Simulation summary

[PBE] monoclinic ordered MgGe₀.₅Si₀.₅N₂ in #7, point defect Va_N× (site 4 of 4), relative to the pure elements, supercell of 32 atoms (remark: doubtful: it includes the strain energy of another functional's geometry): defect formation energy = 3.85 eV
[mBJ] rhombohedral ordered Na₀.₅Li₀.₅TaO₃ in #146, point defect Va_Ta× (site 1 of 2), 40-atom supercell (remark: doubtful): theoretical widest gap near the Fermi level = 3.637 eV